Task: estimate the HSE06 result for a boron substitutional on silicon next to a magnesium substitutional on silicon in α-quartz silicon(IV) oxide (charge 0, spin 1/2, about C1 symmetry, nucleus: O with 1 O at 1.33 Å and 1 Mg at 2.12 Å, part of the defect and with the most spin).
Answer: p-projected spin magnetization within the atom's PAW sphere 0.540 electrons

Task: estimate the HSE06 result for Ga on Zn's site next to a vacancy of Zn in wurtzite ZnO (space group P63mc) (charge +1, spin 1, about Cs symmetry, nucleus: O with 3 Zn at 2.00 to 2.01 Å, with the most spin, mean of 2 alike).
Answer: p-projected spin magnetization within the atom's PAW sphere 0.685 electrons

Task: estimate the HSE06 result for an aluminum-on-nitrogen antisite defect in wurtzite aluminium nitride (charge +3, spin 1/2, about C1 symmetry, nucleus: N with 4 Al at 1.87 to 1.92 Å, 2.8 Å from the atom with the most spin) (remark: this charge is never the stable one).
Answer: p-projected spin magnetization within the atom's PAW sphere 0.037 electrons

Q: What does HSE06 give for interstitial H next to interstitial H in β-Si3N4 (space group P63/m) (charge -1, spin 1/2, about Cs symmetry, nucleus: N with 3 Si at 1.70 to 1.74 Å, 1.74 Å from the atom with the most spin) (remark: this charge is never the stable one)?
A: The p-projected spin magnetization within the atom's PAW sphere is 0.036 electrons.

Task: estimate the HSE06 result for an interstitial iron atom in sapphire (aluminum(III) oxide) (charge -1, spin 1/2, about C1 symmetry, nucleus: O with 3 Al at 1.82 to 1.89 Å and 1 Fe at 1.86 Å, 1.86 Å from the atom with the most spin) (remark: this charge is never the stable one).
Answer: p-projected spin magnetization within the atom's PAW sphere -0.022 electrons

Q: What does HSE06 give for an iron substitutional on hafnium in monoclinic hafnium(IV) oxide (charge +1, spin 5/2, about C1 symmetry, nucleus: O with 1 Fe at 1.87 Å and 2 Hf at 2.09 to 2.10 Å, 1.87 Å from the atom with the most spin)?
A: The p-projected spin magnetization within the atom's PAW sphere is -0.027 electrons.

Q: What does HSE06 give for an arsenic substitutional on oxygen in monoclinic gallium sesquioxide (charge 0, spin 1/2, on the O site with 3 Ga at a mean 1.91 Å, about Cs symmetry, nucleus: O with 3 Ga at 1.84 to 1.96 Å, 3.2 Å from the atom with the most spin, mean of 2 alike) (remark: this charge is never the stable one)?
A: The p-projected spin magnetization within the atom's PAW sphere is 0.019 electrons.

Q: What does HSE06 give for In on Si's site next to interstitial O in diamond cubic Si (space group Fd-3m) (charge 0, spin 1/2, about Cs symmetry, nucleus: O with 2 Si at 1.62 to 1.64 Å, part of the defect, 1.62 Å from the atom with the most spin)?
A: The p-projected spin magnetization within the atom's PAW sphere is 0.038 electrons.

Q: What does HSE06 give for Sn on Si's site in Si2N2O (space group Cmc21) (charge -1, spin 1/2, about C1 symmetry, nucleus: N with 2 Si at 1.68 to 1.69 Å and 1 Sn at 2.05 Å, 2.05 Å from the atom with the most spin) (remark: this charge is never the stable one)?
A: The p-projected spin magnetization within the atom's PAW sphere is 0.030 electrons.

Q: What does HSE06 give for an arsenic substitutional on zirconium in monoclinic zirconium(IV) oxide (space group P2_1/c, monoclinic) (charge -2, spin 1/2, about C1 symmetry, nucleus: O with 3 Zr at 2.05 to 2.16 Å, 2.91 Å from the atom with the most spin) (remark: this charge is never the stable one)?
A: The p-projected spin magnetization within the atom's PAW sphere is 0.004 electrons.

Task: estimate the HSE06 result for interstitial F in bixbyite In2O3 (space group Ia-3) (charge 0, spin 1/2, about C1 symmetry, nucleus: O with 4 In at 2.14 to 2.23 Å, 2.67 Å from the atom with the most spin).
Answer: p-projected spin magnetization within the atom's PAW sphere 0.055 electrons

Q: What does HSE06 give for a vacancy of O next to a vacancy of O in α-quartz GeO2 (space group P3121) (charge -1, spin 1/2, about C2 symmetry, nucleus: O with 2 Ge at 1.73 to 1.75 Å, 3.57 Å from the atom with the most spin, mean of 2 alike)?
A: The p-projected spin magnetization within the atom's PAW sphere is 0.001 electrons.

Q: What does HSE06 give for a carbon substitutional on oxygen next to an oxygen vacancy defect in HfZrO4 (hafnium zirconate) (space group Pc, monoclinic) (polar orthorhombic phase, Hf and Zr in alternate (001) planes, charge -1, spin 1/2, on the O site with 1 Hf and 2 Zr at a mean 2.11 Å and the O site with 2 Hf and 2 Zr at a mean 2.19 Å, about C1 symmetry, nucleus: O with 2 Zr at 2.06 to 2.20 Å and 1 Hf at 2.09 Å, 3.73 Å from the atom with the most spin) (remark: this charge is never the stable one)?
A: The p-projected spin magnetization within the atom's PAW sphere is 0.010 electrons.

Q: What does HSE06 give for a nitrogen substitutional on oxygen in C-type yttrium sesquioxide (charge 0, spin 1/2, about C1 symmetry, nucleus: O with 4 Y at 2.22 to 2.34 Å, 4.6 Å from the atom with the most spin)?
A: The p-projected spin magnetization within the atom's PAW sphere is 0.013 electrons.

Task: estimate the HSE06 result for interstitial gallium in hexagonal gallium mononitride (charge +2, spin 1/2, about C3v symmetry, nucleus: N with 5 Ga at 1.95 to 2.23 Å, 1.95 Å from the atom with the most spin, mean of 3 alike).
Answer: p-projected spin magnetization within the atom's PAW sphere 0.043 electrons

Task: estimate the HSE06 result for a boron substitutional on silicon in hafnon (hafnium(IV) silicate) (charge 0, spin 1/2, about Cs symmetry, nucleus: O with 1 B at 1.63 Å and 2 Hf at 2.30 to 2.37 Å, with the most spin).
Answer: p-projected spin magnetization within the atom's PAW sphere 0.685 electrons